DFT results

* reaction Rh(chd)* + O* → Rh(cyclo[CH2CHCHCHCHCH])* + OH* on Rh(111), chd: 1,3-cyclohexadiene: RPBE//rev-vdW-DF2 (remark: this method puts whole depositions too far uphill) reaction energy for separately adsorbed reactants and products 0.60 eV
* reaction Ni(CO)4* → Ni(CO)3* + CO* on Al/Ni-terminated NiAl(110) precovered with 3.2 CH3 per nm², periodic surface cell of 0.94 square nanometres: harmonic transition-state theory on r2SCAN+rVV10//rev-vdW-DF2 (remark: the same calculation in rev-vdW-DF2 missed its lab check on clean surfaces' barriers; may be too fast, as any rise to the separated fragments isn't counted) log₁₀ of the reaction probability per gas-surface collision at 300 °C, without blocking by the layer 0.0
* dissociation of MoO(N(CH3)2)* into Mo(N(CH3)2)* and O* on the Mo(321) surface: optB88-vdW//rev-vdW-DF2 (remark: this method puts whole depositions too far uphill) reaction energy for separately adsorbed reactants and products 0.08 eV
* the reaction Cu(CH3N(CH3)CH2C(CH3)O)* → Cu* + CH3N(CH3)CH2C(CH3)O* on Cu(111): r2SCAN+rVV10//rev-vdW-DF2 (remark: this method puts whole depositions too far uphill) reaction energy for separately adsorbed reactants and products 0.65 eV